Simulation summary

r²SCAN gives cubic diamond (Fd-3m) with 0.781% substitution of C by Sn (dopant density 1.4×10²¹ cm⁻³) (periodic dopants in the neutral charge state, lattice vectors of the r2SCAN-relaxed undoped host) (remark: not checked against measurements) a calculated change in E$_g$ due only to the lattice strain from the dopants of -0.056 eV.